First-principles data

formula & space group & case & method & calculated bandgap energy [eV] \\
\hline
Sc2Se2Te & Immm & (100) surface, 5.9 Å film & HSEsol & 0.84 \\